Simulation summary

Q: What does r2SCAN + T-matrix give for the W_C defect in 4H-SiC (P63mc, No. 186) (4H polytype, hexagonal (h) C site, charge +2, W relaxed off the site, like an interstitial beside a vacancy) (remark: not checked against measurements; the defect's scattering is probably a little low; a charged defect's resonance can depend on the cell's size)?
A: The frequency of the lowest phonon-scattering resonance, sharp or broad, determined from scattering phase shifts is 2.5 THz.

Task: estimate the rev-vdW-DF2//r2SCAN+rVV10 result for the reaction O-GaEt2* + O3 → O-GaEt(CH2CH2-OOOH)* (oxidant's insertion; following O-H* + GaEt3 → O-GaEt2* + C2H6; the grafted Ga is bonded to one O and one OH of the surface) on alpha-cristobalite SiO2 (101) surface, single silanol coverage 4.9 /nm² (1.63 nm² cell) (remark: not checked against measurements; an electron probably moves on adsorption; the surface has already gained unpaired spins).
Answer: energy of adsorption before reaction, with negative values for bound states -0.82 eV

Task: estimate the RPBE on r2SCAN+rVV10 geometries result for single Sn atom on unsupported 1H-phase MoSe2 monolayer with one substitutional O at an upper-face Se site (remark: the same calculation in r2SCAN+rVV10 missed its lab check).
Answer: depth of the deepest binding site below the free-atom energy (positive if bound) 0.67 eV, energy at the top of the pass-through barrier, relative to the atom far from the sheet 3.88 eV, lowest-energy-site energy with respect to an adatom on the pristine monolayer -0.09 eV and transition-state energy for passing through the sheet, relative to an adatom on the pristine sheet 4.46 eV

Q: What does r2SCAN give for the substitutional Ni-Cl pair (both on Cu sites) in cubic Cu (Fm-3m, No. 225) (108-site supercell, 4.41 Å apart, on lattice sites 4.37 Å apart, sharing 2 host neighbours) (remark: this method missed its lab check on indium's pairs in Cu and Ag)?
A: The binding energy (positive for attraction) is 0.014 eV.